PBEsol+DMFT predicts that zircon-type LuVO4 in I4_1/amd has a highest long-lived on-site d-electron moment in the paramagnetic (PM) phase of 0.023 μB and a maximum instantaneous local moment of a d shell of 1.476 μB.

PBEsol+DMFT gives the Mn2Pt6Ni (001) surface in Fmmm (11.6 Å film) (remark: not the ground state) a highest long-lived on-site d-electron moment in the paramagnetic (PM) phase of 4.068 μB and a maximum instantaneous local moment of a d shell of 4.157 μB.

PBEsol+DMFT predicts that CoBiAsO5 in P-1 has a highest long-lived on-site d-electron moment in the paramagnetic (PM) phase of 2.876 μB and a maximum instantaneous local moment of a d shell of 2.899 μB.

PBEsol+DMFT gives the Ta10Nb3 (010) surface in P-1 (5.4 Å film) a highest long-lived on-site d-electron moment in the paramagnetic (PM) phase of 0.153 μB, a maximum instantaneous local moment of a d shell of 1.753 μB and a m*/m_band of 1.024.

PBEsol+DMFT predicts that S_Cr× in CuZnCr4S8 in I-4m2 (28-atom cell) has a highest long-lived on-site d-electron moment in the paramagnetic (PM) phase of 3.038 μB and a maximum instantaneous local moment of a d shell of 3.274 μB.

PBEsol+DMFT gives TaPd6Bi in P4/mmm a highest long-lived on-site d-electron moment in the paramagnetic (PM) phase of 0.028 μB and a maximum instantaneous local moment of a d shell of 0.744 μB.

PBEsol+DMFT gives Se_Cl in Na3CrCl6 in P-31c (1 in 24) a highest long-lived on-site d-electron moment in the paramagnetic (PM) phase of 3.063 μB and a maximum instantaneous local moment of a d shell of 3.219 μB.

PBEsol+DMFT predicts that a (001) film of MnAl2Ge (about 8 Å thick (on the ordered crystal's own axes), with Tl for the outermost Al) has a highest long-lived on-site d-electron moment in the paramagnetic (PM) phase of 2.496 μB and a maximum instantaneous local moment of a d shell of 2.885 μB.

PBEsol+DMFT gives As substituting for P (6-fold site) in TiCr6P4 in P-6m2 (12.5% As) a highest long-lived on-site d-electron moment in the paramagnetic (PM) phase of 0.659 μB and a maximum instantaneous local moment of a d shell of 2.059 μB.

PBEsol+DMFT predicts that the (10-10) surface of Hf2Mn3Ga in P63/mmc (8.5 Å film) has a highest long-lived on-site d-electron moment in the paramagnetic (PM) phase of 3.389 μB and a maximum instantaneous local moment of a d shell of 3.562 μB.

PBEsol+DMFT gives the (001) surface of Co5Pt6Ni in Immm (5.6 Å film) a highest long-lived on-site d-electron moment in the paramagnetic (PM) phase of 1.844 μB and a maximum instantaneous local moment of a d shell of 1.997 μB.

PBEsol+DMFT predicts that the MnPt3 (0001) surface in P6_3/mmc (4.5 Å film) has a highest long-lived on-site d-electron moment in the paramagnetic (PM) phase of 4.103 μB and a maximum instantaneous local moment of a d shell of 4.185 μB.

PBEsol+DMFT gives P_As in BaNbNiAs2 in I-4m2 (1 in 10) a highest long-lived on-site d-electron moment in the paramagnetic (PM) phase of 0.271 μB and a maximum instantaneous local moment of a d shell of 1.762 μB.

PBEsol+DMFT predicts that SrCo2P4 in I4/mmm has a highest long-lived on-site d-electron moment in the paramagnetic (PM) phase of 0.163 μB, a maximum instantaneous local moment of a d shell of 1.350 μB and a m*/m_band of 1.255.

PBEsol+DMFT predicts that Si_In in CsCl-type RhIn (6.25% Si) has a highest long-lived on-site d-electron moment in the paramagnetic (PM) phase of 0.105 μB and a maximum instantaneous local moment of a d shell of 1.151 μB.

PBEsol+DMFT gives the MnGa2O4 (110) surface in C2/m (5.7 Å film) (remark: not the ground state) a highest long-lived on-site d-electron moment in the paramagnetic (PM) phase of 4.832 μB and a maximum instantaneous local moment of a d shell of 4.849 μB.

PBEsol+DMFT gives Mg_Ni in O1-NiO2 in P-3m1 (1 in 9) a highest long-lived on-site d-electron moment in the paramagnetic (PM) phase of 0.076 μB and a maximum instantaneous local moment of a d shell of 1.225 μB.

PBEsol+DMFT gives S_O (next to 2 Ta) in Ba2FeTaO6 in P4/mmm (1 in 24) (remark: not the ground state) a highest long-lived on-site d-electron moment in the paramagnetic (PM) phase of 4.680 μB and a maximum instantaneous local moment of a d shell of 4.710 μB.

PBEsol+DMFT predicts that Ir3Ni3GeSi5 in Pmm2 has a highest long-lived on-site d-electron moment in the paramagnetic (PM) phase of 0.030 μB, a maximum instantaneous local moment of a d shell of 0.974 μB and a m*/m_band of 1.052.

PBEsol+DMFT predicts that linzhiite (FeSi2) has a highest long-lived on-site d-electron moment in the paramagnetic (PM) phase of 0.170 μB and a maximum instantaneous local moment of a d shell of 1.572 μB.

PBEsol+DMFT predicts that Cr_Fe in NaFeH3 in P6_3/mmc (1 in 6) has a highest long-lived on-site d-electron moment in the paramagnetic (PM) phase of 2.963 μB and a maximum instantaneous local moment of a d shell of 3.234 μB.

PBEsol+DMFT gives Mg_i× in Mg3MnN3 in P-3 (42-atom cell) a highest long-lived on-site d-electron moment in the paramagnetic (PM) phase of 2.635 μB and a maximum instantaneous local moment of a d shell of 2.976 μB.

PBEsol+DMFT predicts that CrVP2O8F2 in P-1 has a highest long-lived on-site d-electron moment in the paramagnetic (PM) phase of 2.902 μB and a maximum instantaneous local moment of a d shell of 3.057 μB.

PBEsol+DMFT gives the (110) surface of Ti2CO in I41/amd (6.0 Å film) a highest long-lived on-site d-electron moment in the paramagnetic (PM) phase of 0.204 μB, a maximum instantaneous local moment of a d shell of 1.550 μB and a m*/m_band of 1.242.